Simulation summary

Within EAM (force field), the (10-10) surface of Mg5Cu (P-62m) (4.6 Å film) is found to have a γ_surf of 0.5 J m-2.

The (010) surface of Y5TiN6 (C2/m) (15.1 Å film) was studied in HISS+SOC (remark: doubtful: it includes the strain energy of another functional's geometry), where its γ_surf equals 2.0 J m-2.

A (001) slab of Ir₂NiGe₄ (C2/m) (film 11.1 angstroms in thickness) was studied in r2SCAN+rVV10 (remark: doubtful: it includes the strain energy of another functional's geometry), where its γ_surf equals 1.7 J m-2.

The (110) surface of AuSn5P4 (I4/mmm) (11.1 Å film) was studied in DFT-PBEsol, where its γ_surf equals 0.5 J m-2.

Within r2SCAN+SOC, a (0001) slab of Ni3Sn-type La₃Al (film 5.4 angstroms in thickness) is found to have a γ_surf of 0.8 J m-2.

A (110) slab of ZrRhCuIn (F-43m) (film 6.8 angstroms in thickness) was studied in r2SCAN+D3(BJ), where its γ_surf equals 1.9 J m-2.

Within DFT-r2SCAN, a (11-20) slab of CoNiCu₂ (R3m) (film 3.7 angstroms in thickness) is found to have a γ_surf of 2.2 J m-2.

Within DFT-PBEsol, a (100) slab of KH₂NiPO₅ (Pmn2₁) (film 5.5 angstroms in thickness) is found to have a γ_surf of 0.4 J m-2.

Within DFT-PBEsol, a (010) slab of SrMn₂F₆ (C2/m) (film 4.1 angstroms in thickness) (remark: not the ground state) is found to have a γ_surf of 0.4 J m-2.

Within PBEsol+SOC, a (001) slab of MgHfSb (P4/nmm) (film 7.3 angstroms in thickness) (remark: doubtful: it includes the strain energy of another functional's geometry) is found to have a γ_surf of 0.6 J m-2.

A (11-20) slab of HfTiNbN₃ (P3m1) (film 7.7 angstroms in thickness) was studied in DFT-PBEsol, where its γ_surf equals 2.8 J m-2.

A (001) slab of K₂Ag₂GeSe₄ (Fddd) (film 10.7 angstroms in thickness) was studied in DFT-HSE06, where its γ_surf equals 0.2 J m-2.